Relaxed structures from a DFT study of RhF2 adsorbed on Al/Rh-terminated RhAl(110) precovered with 5.9 Al(CH3) per nm²

They can include metastable forms and reference structures, such as a clean host or a free molecule. Learned potentials proposed many of the starting structures, and made any amorphous part.

A slab (Al38C6F2H18Rh33, net moment 0.8 μB), relaxed in rev-vdW-DF2 with the first 32 atoms held:
97
Lattice="10.3569 0 0 -3.4523 9.7646 0 0 0 25" pbc="T T F"
Rh 0.863 1.221 6
Al 3.452 1.221 6
Rh 6.042 1.221 6
Al 8.631 1.221 6
Al 0 3.662 6
Rh 2.589 3.662 6
Al 5.178 3.662 6
Rh 7.768 3.662 6
Rh -0.863 6.103 6
Al 1.726 6.103 6
Rh 4.315 6.103 6
Al 6.905 6.103 6
Al -1.726 8.544 6
Rh 0.863 8.544 6
Al 3.452 8.544 6
Rh 6.042 8.544 6
Al 0 0 8.114
Rh 2.589 0 8.114
Al 5.178 0 8.114
Rh 7.768 0 8.114
Rh -0.863 2.441 8.114
Al 1.726 2.441 8.114
Rh 4.315 2.441 8.114
Al 6.905 2.441 8.114
Al -1.726 4.882 8.114
Rh 0.863 4.882 8.114
Al 3.452 4.882 8.114
Rh 6.042 4.882 8.114
Rh -2.589 7.324 8.114
Al 0 7.324 8.114
Rh 2.589 7.324 8.114
Al 5.179 7.324 8.114
Rh 0.865 1.227 10.249
Rh 6.015 1.232 10.224
Al 8.631 1.223 10.221
Rh 2.587 3.658 10.248
Al 5.179 3.663 10.228
Rh 7.797 3.651 10.23
Rh -0.845 6.08 10.225
Al 1.726 6.103 10.223
Rh 4.321 6.106 10.194
Al 6.901 6.103 10.211
Al -1.727 8.543 10.224
Al 3.456 8.539 10.201
Rh 6.038 8.54 10.194
Rh 0.843 8.566 10.221
Al 3.454 1.219 10.257
Al 0 3.667 10.255
Rh 7.788 0.01 12.279
Al 1.741 2.436 12.342
Al 6.894 2.449 12.314
Al 3.46 4.904 12.317
Rh 6.015 4.867 12.297
Rh -2.587 7.348 12.286
Al -0.007 7.327 12.309
Rh 2.585 7.299 12.282
Al 6.894 9.744 12.31
Al 8.562 4.935 12.429
Al 1.795 9.711 12.389
Rh 4.319 2.43 12.487
Rh -0.862 2.458 12.484
Rh 0.857 4.891 12.481
Al 5.178 7.319 12.485
Rh -0.856 9.757 12.485
Al 8.494 1.07 14.27
Al 5.273 3.868 14.338
Al 1.82 6.339 14.323
Al -1.889 8.365 14.333
Al 3.533 1.157 14.428
Al 0.084 3.627 14.417
H 7.134 0.283 16.211
C 8.179 0.623 16.197
C 1.903 6.711 16.247
C 5.276 4.181 16.269
C -2.133 8.092 16.255
H 5.46 9.577 16.341
C 3.647 1.001 16.375
C 0.356 3.519 16.354
H 7.425 7.347 16.409
H 2.086 7.787 16.4
H 5.653 5.195 16.478
H 8.424 1.72 16.562
H 1.329 3.956 16.631
H 0.331 2.491 16.75
H 4.26 4.099 16.691
H 2.741 6.17 16.718
H -1.215 7.687 16.714
H 0.171 9.707 16.679
H 4.559 1.445 16.801
H 5.899 3.46 16.826
H 0.987 6.437 16.792
H -2.401 9.002 16.816
H 2.781 1.485 16.86
H -0.418 4.089 16.898
Rh 8.308 1.224 18.244
F -0.173 0.803 18.276
F 6.445 1.674 18.301

A slab (Al38C6F2H18Rh33, net moment 0.8 μB), relaxed in rev-vdW-DF2 with the first 32 atoms held:
97
Lattice="10.3569 0 0 -3.4523 9.7646 0 0 0 25" pbc="T T F"
Rh 0.863 1.221 6
Al 3.452 1.221 6
Rh 6.042 1.221 6
Al 8.631 1.221 6
Al 0 3.662 6
Rh 2.589 3.662 6
Al 5.178 3.662 6
Rh 7.768 3.662 6
Rh -0.863 6.103 6
Al 1.726 6.103 6
Rh 4.315 6.103 6
Al 6.905 6.103 6
Al -1.726 8.544 6
Rh 0.863 8.544 6
Al 3.452 8.544 6
Rh 6.042 8.544 6
Al 0 0 8.114
Rh 2.589 0 8.114
Al 5.178 0 8.114
Rh 7.768 0 8.114
Rh -0.863 2.441 8.114
Al 1.726 2.441 8.114
Rh 4.315 2.441 8.114
Al 6.905 2.441 8.114
Al -1.726 4.882 8.114
Rh 0.863 4.882 8.114
Al 3.452 4.882 8.114
Rh 6.042 4.882 8.114
Rh -2.589 7.324 8.114
Al 0 7.324 8.114
Rh 2.589 7.324 8.114
Al 5.179 7.324 8.114
Al 8.631 1.221 10.249
Rh 2.615 3.643 10.223
Rh 7.793 3.645 10.226
Al -0.002 3.662 10.223
Al 5.174 3.661 10.229
Rh -0.864 6.104 10.195
Al 1.726 6.103 10.203
Rh 4.317 6.102 10.195
Al 6.905 6.102 10.21
Al -1.722 8.545 10.228
Al 3.455 8.542 10.222
Rh 0.838 8.56 10.222
Rh 6.018 8.561 10.223
Rh 0.863 1.223 10.254
Al 3.452 1.221 10.253
Rh 6.042 1.221 10.251
Al 1.737 2.453 12.35
Al 6.9 2.458 12.333
Rh 6.007 4.848 12.291
Rh 0.834 4.853 12.273
Rh -2.555 7.358 12.288
Rh 2.619 7.35 12.28
Al 1.725 9.745 12.328
Al 6.905 9.753 12.329
Al 3.388 4.936 12.381
Al 8.565 4.944 12.382
Al 0.061 7.268 12.393
Al 5.247 7.262 12.376
Rh 4.311 2.446 12.489
Rh -0.863 2.459 12.485
Rh 4.317 9.747 12.473
Rh -0.856 9.756 12.485
Al 0.11 3.906 14.33
Al 5.265 3.878 14.347
Al 3.372 8.292 14.329
Al -1.857 8.361 14.342
Al 3.523 1.171 14.423
Al 8.613 1.233 14.358
C 0.302 4.303 16.235
C 8.482 1.052 16.34
C 5.343 4.203 16.276
H 0.952 5.189 16.331
C 3.291 7.906 16.252
C -2.084 8.118 16.27
C 3.698 0.998 16.366
H 2.804 6.927 16.392
H 9.13 0.172 16.503
H 5.73 5.22 16.451
H 7.425 7.436 16.453
H 7.426 0.861 16.573
H 8.88 2.135 16.563
H 0.357 9.702 16.646
H 4.344 4.136 16.739
H -0.664 4.543 16.711
H -1.188 7.644 16.708
H 4.292 7.849 16.71
H 4.561 1.547 16.772
H 0.751 3.475 16.806
H 5.997 3.503 16.823
H 2.713 8.651 16.821
H -2.26 9.057 16.82
H 2.793 1.363 16.882
F 0.557 1.37 17.934
Rh 9.052 1.759 18.285
F 7.234 2.179 18.696

A slab (Al38C6F2H18Rh33, net moment 0.8 μB), relaxed in rev-vdW-DF2 with the first 32 atoms held:
97
Lattice="10.3569 0 0 -3.4523 9.7646 0 0 0 25" pbc="T T F"
Rh 0.863 1.221 6
Al 3.452 1.221 6
Rh 6.042 1.221 6
Al 8.631 1.221 6
Al 0 3.662 6
Rh 2.589 3.662 6
Al 5.178 3.662 6
Rh 7.768 3.662 6
Rh -0.863 6.103 6
Al 1.726 6.103 6
Rh 4.315 6.103 6
Al 6.905 6.103 6
Al -1.726 8.544 6
Rh 0.863 8.544 6
Al 3.452 8.544 6
Rh 6.042 8.544 6
Al 0 0 8.114
Rh 2.589 0 8.114
Al 5.178 0 8.114
Rh 7.768 0 8.114
Rh -0.863 2.441 8.114
Al 1.726 2.441 8.114
Rh 4.315 2.441 8.114
Al 6.905 2.441 8.114
Al -1.726 4.882 8.114
Rh 0.863 4.882 8.114
Al 3.452 4.882 8.114
Rh 6.042 4.882 8.114
Rh -2.589 7.324 8.114
Al 0 7.324 8.114
Rh 2.589 7.324 8.114
Al 5.179 7.324 8.114
Al 8.631 1.221 10.249
Rh 2.614 3.643 10.222
Rh 7.793 3.645 10.226
Al -0.003 3.662 10.223
Al 5.174 3.661 10.229
Rh -0.864 6.104 10.195
Al 1.726 6.103 10.203
Rh 4.317 6.102 10.195
Al 6.905 6.102 10.21
Al -1.722 8.545 10.228
Al 3.455 8.542 10.222
Rh 0.838 8.56 10.222
Rh 6.018 8.561 10.224
Rh 0.863 1.223 10.253
Al 3.452 1.221 10.252
Rh 6.042 1.221 10.251
Al 1.737 2.453 12.347
Al 6.899 2.458 12.333
Rh 6.007 4.849 12.291
Rh 0.833 4.853 12.273
Rh -2.555 7.358 12.288
Rh 2.619 7.35 12.279
Al 1.724 9.745 12.328
Al 6.905 9.753 12.33
Al 3.387 4.936 12.38
Al 8.565 4.944 12.384
Al 0.061 7.268 12.393
Al 5.246 7.263 12.378
Rh 4.311 2.447 12.489
Rh -0.864 2.458 12.485
Rh 4.316 9.747 12.473
Rh -0.857 9.756 12.485
Al 0.115 3.901 14.33
Al 5.263 3.881 14.347
Al 3.366 8.295 14.329
Al -1.855 8.359 14.342
Al 3.516 1.176 14.423
Al 8.612 1.232 14.358
C 0.325 4.28 16.237
C 8.477 1.05 16.34
C 5.337 4.215 16.274
H 0.996 5.15 16.336
C 3.263 7.919 16.252
C -2.075 8.109 16.271
C 3.675 1.014 16.368
H 5.726 5.232 16.444
H 2.766 6.945 16.392
H 9.12 0.168 16.507
H 7.445 7.415 16.454
H 7.419 0.866 16.568
H 8.882 2.132 16.561
H 4.337 4.154 16.734
H -0.633 4.539 16.718
H -1.171 7.646 16.705
H 4.256 7.857 16.725
H 0.346 9.721 16.654
H 4.526 1.577 16.78
H 0.757 3.438 16.802
H 5.988 3.516 16.828
H 2.682 8.672 16.81
H -2.262 9.043 16.824
H 2.76 1.369 16.874
F 0.533 1.351 17.965
Rh 9.029 1.765 18.288
F 7.211 2.209 18.672

A slab (Al38C6F2H18Rh33, net moment 0.8 μB), relaxed in rev-vdW-DF2 with the first 32 atoms held:
97
Lattice="10.3569 0 0 -3.4523 9.7646 0 0 0 25" pbc="T T F"
Rh 0.863 1.221 6
Al 3.452 1.221 6
Rh 6.042 1.221 6
Al 8.631 1.221 6
Al 0 3.662 6
Rh 2.589 3.662 6
Al 5.178 3.662 6
Rh 7.768 3.662 6
Rh -0.863 6.103 6
Al 1.726 6.103 6
Rh 4.315 6.103 6
Al 6.905 6.103 6
Al -1.726 8.544 6
Rh 0.863 8.544 6
Al 3.452 8.544 6
Rh 6.042 8.544 6
Al 0 0 8.114
Rh 2.589 0 8.114
Al 5.178 0 8.114
Rh 7.768 0 8.114
Rh -0.863 2.441 8.114
Al 1.726 2.441 8.114
Rh 4.315 2.441 8.114
Al 6.905 2.441 8.114
Al -1.726 4.882 8.114
Rh 0.863 4.882 8.114
Al 3.452 4.882 8.114
Rh 6.042 4.882 8.114
Rh -2.589 7.324 8.114
Al 0 7.324 8.114
Rh 2.589 7.324 8.114
Al 5.179 7.324 8.114
Rh 0.863 1.221 10.249
Al 3.451 1.219 10.248
Rh 6.043 1.219 10.247
Al 8.633 1.224 10.245
Rh 2.612 3.646 10.221
Rh 7.792 3.649 10.223
Al -0.004 3.663 10.226
Al 5.174 3.663 10.228
Rh -0.864 6.104 10.198
Al 1.723 6.103 10.206
Rh 4.314 6.104 10.199
Al 6.905 6.101 10.21
Al -1.723 8.544 10.228
Al 3.456 8.544 10.226
Rh 0.84 8.558 10.225
Rh 6.017 8.562 10.226
Al 1.736 2.446 12.337
Al 6.896 2.465 12.319
Rh 6.005 4.848 12.295
Rh 0.832 4.853 12.283
Rh -2.558 7.355 12.287
Rh 2.617 7.35 12.291
Al 1.724 9.749 12.322
Al 6.898 9.764 12.34
Al 3.385 4.932 12.375
Al 8.567 4.939 12.398
Al 0.054 7.268 12.398
Al 5.252 7.263 12.371
Rh 7.777 0.004 12.481
Rh 4.307 2.444 12.476
Rh -0.866 2.458 12.476
Rh -0.862 9.752 12.48
Al 0.151 3.843 14.329
Al 5.238 3.882 14.343
Al 3.411 8.342 14.287
Al -1.888 8.362 14.341
Al 3.532 1.159 14.407
Al 8.535 1.314 14.404
H 3.436 6.798 16.244
C 3.315 7.89 16.241
C 8.311 1.576 16.335
C 0.449 4.049 16.257
C 5.215 4.126 16.279
C -2.157 8.2 16.272
C 3.705 1.014 16.354
H 1.347 4.667 16.422
H 7.327 7.567 16.502
H 2.309 8.232 16.531
H 4.244 8.575 16.483
H 8.33 2.651 16.576
H 5.571 5.127 16.573
H 7.372 1.162 16.737
H 4.706 1.298 16.712
H 4.198 4.002 16.687
H -0.398 4.566 16.738
H 0.055 9.759 16.714
H 0.586 3.092 16.784
H 5.852 3.385 16.79
H -1.279 7.735 16.755
H -2.31 9.175 16.762
H 9.131 1.102 16.902
H 2.985 1.681 16.859
F 5.52 6.902 17.988
Rh 4.142 8.219 18.203
F 2.837 9.585 18.515

A slab (Al38C6F2H18Rh33, net moment 0.8 μB), relaxed in rev-vdW-DF2 with the first 32 atoms held:
97
Lattice="10.3569 0 0 -3.4523 9.7646 0 0 0 25" pbc="T T F"
Rh 0.863 1.221 6
Al 3.452 1.221 6
Rh 6.042 1.221 6
Al 8.631 1.221 6
Al 0 3.662 6
Rh 2.589 3.662 6
Al 5.178 3.662 6
Rh 7.768 3.662 6
Rh -0.863 6.103 6
Al 1.726 6.103 6
Rh 4.315 6.103 6
Al 6.905 6.103 6
Al -1.726 8.544 6
Rh 0.863 8.544 6
Al 3.452 8.544 6
Rh 6.042 8.544 6
Al 0 0 8.114
Rh 2.589 0 8.114
Al 5.178 0 8.114
Rh 7.768 0 8.114
Rh -0.863 2.441 8.114
Al 1.726 2.441 8.114
Rh 4.315 2.441 8.114
Al 6.905 2.441 8.114
Al -1.726 4.882 8.114
Rh 0.863 4.882 8.114
Al 3.452 4.882 8.114
Rh 6.042 4.882 8.114
Rh -2.589 7.324 8.114
Al 0 7.324 8.114
Rh 2.589 7.324 8.114
Al 5.179 7.324 8.114
Rh 0.892 1.21 10.224
Rh 6.04 1.216 10.249
Al 8.632 1.223 10.221
Rh 2.608 3.639 10.225
Al -0.002 3.664 10.204
Al 5.178 3.662 10.226
Rh 7.769 3.668 10.193
Rh -0.867 6.099 10.194
Al 1.724 6.1 10.222
Rh 4.295 6.125 10.226
Al 6.909 6.099 10.209
Al -1.727 8.545 10.225
Rh 0.866 8.548 10.249
Rh 6.013 8.557 10.226
Al 3.449 1.223 10.259
Al 3.454 8.543 10.254
Al 0.001 0.008 12.314
Rh 9.472 2.433 12.278
Al 6.912 2.467 12.315
Rh 0.864 4.905 12.284
Al 3.447 4.878 12.313
Rh 6.034 4.854 12.293
Rh -2.565 7.338 12.288
Al -0.021 7.307 12.318
Al 1.73 9.762 12.335
Al 1.659 2.488 12.428
Al 5.258 7.267 12.391
Rh 2.583 0.008 12.484
Rh 7.779 0.002 12.484
Rh 4.306 2.444 12.483
Al 8.628 4.883 12.485
Rh 2.592 7.313 12.478
Al 8.749 1.456 14.325
Al 5.285 3.878 14.34
Al 1.558 5.91 14.323
Al -1.901 8.37 14.333
Al 3.533 1.167 14.416
Al 3.525 8.496 14.366
C 8.906 1.839 16.236
H 9.139 2.913 16.342
C 5.347 4.119 16.279
C 1.318 5.66 16.256
C -2.118 8.193 16.268
C 3.758 0.997 16.359
H 0.479 4.964 16.421
C 3.548 8.249 16.351
H 3.614 7.159 16.47
H 7.357 7.582 16.519
H 4.525 8.887 16.494
H 5.621 5.152 16.552
H 4.75 1.327 16.704
H 9.744 1.275 16.68
H 6.1 3.452 16.733
H 2.212 5.214 16.724
H -1.241 7.69 16.713
H 2.586 8.678 16.673
H 0.161 9.724 16.695
H 8.015 1.616 16.842
H 4.386 3.885 16.765
H 1.099 6.591 16.801
H -2.225 9.164 16.778
H 3.012 1.611 16.895
F 5.577 7.06 18.079
Rh 4.48 8.625 18.25
F 6.873 0.438 18.505

A slab (Al38C6F2H18Rh33), relaxed in rev-vdW-DF2 with the first 32 atoms held:
97
Lattice="10.3569 0 0 -3.4523 9.7646 0 0 0 25" pbc="T T F"
Rh 0.863 1.221 6
Al 3.452 1.221 6
Rh 6.042 1.221 6
Al 8.631 1.221 6
Al 0 3.662 6
Rh 2.589 3.662 6
Al 5.178 3.662 6
Rh 7.768 3.662 6
Rh -0.863 6.103 6
Al 1.726 6.103 6
Rh 4.315 6.103 6
Al 6.905 6.103 6
Al -1.726 8.544 6
Rh 0.863 8.544 6
Al 3.452 8.544 6
Rh 6.042 8.544 6
Al 0 0 8.114
Rh 2.589 0 8.114
Al 5.178 0 8.114
Rh 7.768 0 8.114
Rh -0.863 2.441 8.114
Al 1.726 2.441 8.114
Rh 4.315 2.441 8.114
Al 6.905 2.441 8.114
Al -1.726 4.882 8.114
Rh 0.863 4.882 8.114
Al 3.452 4.882 8.114
Rh 6.042 4.882 8.114
Rh -2.589 7.324 8.114
Al 0 7.324 8.114
Rh 2.589 7.324 8.114
Al 5.179 7.324 8.114
Rh 0.835 1.227 10.203
Rh 6.016 1.225 10.224
Al 8.605 1.21 10.241
Rh 7.8 3.646 10.211
Rh 2.568 3.676 10.229
Al 5.167 3.651 10.237
Rh -0.821 6.074 10.231
Rh 4.321 6.117 10.17
Al 6.913 6.124 10.197
Al -1.713 8.538 10.225
Al 3.446 8.544 10.188
Rh 6.031 8.538 10.198
Rh 0.868 8.552 10.204
Al 3.472 1.221 10.267
Al -0.002 3.658 10.275
Al 1.74 6.114 10.251
Rh 6.067 4.906 12.227
Al 1.689 2.312 12.279
Al 6.841 2.457 12.333
Al 3.54 4.998 12.292
Rh -2.56 7.347 12.283
Al 0.052 7.296 12.342
Rh 2.617 7.385 12.296
Rh -0.87 9.709 12.311
Rh 4.264 9.716 12.289
Al 6.881 9.737 12.301
Rh 4.264 2.512 12.421
Al 8.583 4.933 12.377
Rh 9.432 2.422 12.486
Rh 0.908 4.805 12.539
Al 5.282 7.283 12.846
Al 5.095 0.075 12.865
Al 8.445 1.01 14.317
Al 5.324 4.078 14.345
Al -1.734 8.494 14.266
Al 2.743 3.456 14.399
Al 2.158 6.191 14.391
Al -0.192 3.701 14.451
F 5.19 7.373 14.674
Rh 3.474 8.526 14.705
F 1.775 9.698 14.679
H 1.118 1.868 15.886
C 2.019 2.493 16.006
H 2.845 1.786 16.208
H -1.629 4.909 16.154
C -1.801 8.428 16.225
C 8.262 0.773 16.277
C 5.761 3.996 16.27
C -0.754 4.247 16.256
C 1.943 6.835 16.27
H 6.821 3.763 16.445
H 0.918 7.196 16.446
H -1.715 7.387 16.579
H 2.615 7.671 16.583
H -2.772 8.81 16.583
H 4.34 9.58 16.593
H 7.64 1.578 16.699
H 5.556 4.981 16.722
H -1.004 9.024 16.694
H 9.25 0.799 16.767
H 5.152 3.245 16.798
H 0.036 4.818 16.766
H 1.885 3.134 16.888
H -1.038 3.407 16.907
H 2.168 6.014 16.97

A slab (Al38C6H18Rh32), relaxed in rev-vdW-DF2 with the first 32 atoms held:
94
Lattice="10.3569 0 0 -3.4523 9.7646 0 0 0 25" pbc="T T F"
Rh 0.863 1.221 6
Al 3.452 1.221 6
Rh 6.042 1.221 6
Al 8.631 1.221 6
Al 0 3.662 6
Rh 2.589 3.662 6
Al 5.178 3.662 6
Rh 7.768 3.662 6
Rh -0.863 6.103 6
Al 1.726 6.103 6
Rh 4.315 6.103 6
Al 6.905 6.103 6
Al -1.726 8.544 6
Rh 0.863 8.544 6
Al 3.452 8.544 6
Rh 6.042 8.544 6
Al 0 0 8.114
Rh 2.589 0 8.114
Al 5.178 0 8.114
Rh 7.768 0 8.114
Rh -0.863 2.441 8.114
Al 1.726 2.441 8.114
Rh 4.315 2.441 8.114
Al 6.905 2.441 8.114
Al -1.726 4.882 8.114
Rh 0.863 4.882 8.114
Al 3.452 4.882 8.114
Rh 6.042 4.882 8.114
Rh -2.589 7.324 8.114
Al 0 7.324 8.114
Rh 2.589 7.324 8.114
Al 5.179 7.324 8.114
Rh 0.837 1.223 10.204
Rh 6.015 1.23 10.223
Al 8.611 1.22 10.234
Rh 7.796 3.648 10.212
Rh 2.573 3.673 10.228
Rh -0.825 6.078 10.234
Al 1.733 6.106 10.245
Rh 4.324 6.115 10.174
Al 6.915 6.118 10.203
Al -1.716 8.536 10.244
Al 3.445 8.547 10.208
Rh 6.033 8.539 10.199
Rh 0.862 8.557 10.205
Al 3.463 1.224 10.265
Al 0.001 3.661 10.267
Al 5.168 3.652 10.254
Rh 7.756 0.012 12.293
Al 1.691 2.317 12.278
Rh 6.066 4.903 12.253
Al 3.54 4.981 12.317
Rh -2.575 7.344 12.311
Rh 2.579 7.335 12.285
Rh -0.87 9.707 12.34
Al 6.888 9.737 12.317
Rh 4.261 2.494 12.443
Al 6.843 2.46 12.361
Al 8.583 4.931 12.372
Al 0.038 7.29 12.371
Al 5.165 0.017 12.518
Rh 9.447 2.44 12.47
Rh 0.907 4.806 12.523
Al 5.182 7.33 12.512
Al 8.505 1.025 14.318
Al -1.742 8.492 14.289
Al 2.738 3.448 14.418
Al -0.183 3.72 14.446
Al 5.314 4.06 14.367
Al 2.174 6.194 14.392
H 1.066 1.869 15.881
C 1.952 2.513 16.016
H -1.717 4.919 16.061
C -0.817 4.3 16.215
C 8.412 0.686 16.253
H 2.776 1.822 16.272
C 5.809 3.925 16.278
C 2.002 6.809 16.262
C -1.797 8.436 16.25
H 6.787 3.441 16.416
H 1.059 7.357 16.417
H 4.898 9.362 16.42
H 2.828 7.509 16.47
H -1.7 7.399 16.611
H -2.761 8.824 16.619
H 7.498 1.134 16.677
H -0.066 4.922 16.724
H 5.876 4.935 16.716
H -0.997 9.037 16.71
H 9.27 1.072 16.825
H 1.778 3.174 16.876
H 5.064 3.359 16.859
H -1.089 3.474 16.888
H 2.054 5.997 17.002
